Calculated properties

At the DFT-r2SCAN level, K2NaI3 [Immm] shows a hole mass (harmonic mean over directions) of 1.100 m_e.
At the PET-OMAD-S (machine-learned potential) level, a neutral interstitial H atom in GaB4P5 [R3m] (30-site supercell, all Δμ = 0 relative to the elemental phases) shows a defect formation energy of 1.22 eV.
At the DFT-HSE06 level, a neutral Rh antisite on the Cu site (next to 12 Cu) in RhCu7 [Fm-3m] (supercell size: 32 atoms) shows a density of states within about 0.4 eV of the Fermi level of 0.360 states/eV per atom.
At the DFT-HSE06 level, AgInS2O8 [C2/m] shows a volume of 14.4 Å³/atom.
At the DFT-PBEsol level, AuAgS4 [P2/c] shows a calculated widest gap near the Fermi level of 0.222 eV and a calculated gap between filled and empty levels of 0.222 eV.
At the DFT-PBEsol level, Zr2ZnAl(010) surface [Amm2] (5.0 Å thick layer) shows a work function of 3.40 eV.
At the DFT-HSE06 level, InGa3Se4 [Pm-3m] shows an energy of formation of -0.38 eV/atom.
At the DFT-r2SCAN level, a neutral Al monovacancy in InAlBSb3 [Imm2] (30-site supercell, all Δμ = 0 relative to the elemental phases) shows a defect formation energy of 1.70 eV.
According to DFT-HSE06, Ti2TaSiGe5 [C2] has a calculated band gap of 0.00 eV.
At the HISS level, Hf replacing Ti (14-fold site) in Ti6BSb2 [P-62m] (site fraction 1/18) shows a density of states within about 0.4 eV of the Fermi level of 0.271 states/eV per atom.
According to DFT-PBEsol, Hf replacing Zr (next to 1 B and 5 N) in Zr5BN4 [I4/m] (site fraction 1/15) has a density of states within about 0.4 eV of the Fermi level of 0.278 states/eV per atom.
According to DFT-r2SCAN, Ir8Te5S7 [P1] has an energy of mixing from Ir2S3 and Ir2Te3 in the Pbcn structure of 181.2 meV/atom.